DFT results

formation of CHOH* and O* from HCOOH* on the Ir(111) slab with Cp preadsorbed at a surface density of 1.9 nm⁻², in-plane cell area 1.61 nm² by r2SCAN+rVV10//rev-vdW-DF2 (remark: the same calculation in rev-vdW-DF2 missed its lab check on clean surfaces' barriers; the layer has a lower arrangement that the search missed; any barrier to entering the layer is left out) -> transition-state level on the energy profile, with the gas-phase reactant as zero -0.03 eV
the reaction N2H4* → NH2NH* + H* on Ru(10-15) precovered with 1.8 PhEt per nm², 1.69 nm² cell, PhEt: ethylbenzene by rev-vdW-DF2 (remark: this method missed its lab check on clean surfaces' barriers; any barrier to entering the layer is left out) -> transition-state level on the energy profile, with the gas-phase reactant as zero -0.81 eV
reaction Mo(CH2CHCH2)Cp(CO)2* → Mo(cyclo[CCHCHCHCH])(CH2CHCH2)(CO)2* + H* on Mo(321) precovered with 10.8 H per nm², in-plane cell area 1.67 nm² by r2SCAN+rVV10//rev-vdW-DF2 (remark: the same calculation in rev-vdW-DF2 missed its lab check on clean surfaces' barriers; the barrier may be too high, as the path starts above the reactants' lowest state; the barrier may be too low, as DFT didn't follow the whole path) -> transition-state level on the energy profile, with the gas-phase reactant as zero -2.54 eV